compound & symmetry & system & method & result & expt. \\
\hline
wurtzite AlAs & P6$_{3}$mc, #186 & +0.75% uniaxial deformation along [1$\bar{1}$00] & DFT-LDA & theoretical electronic band gap 1.56 eV & unstrained AlAs (cubic, F-43m): band gap 2.16 eV (indirect) \\
W$_{2}$GeSiO$_{8}$ & Cmm2, #35 & - & MACE-MPA-0 (machine-learned potential) & volume 10.5 Å3/atom & - \\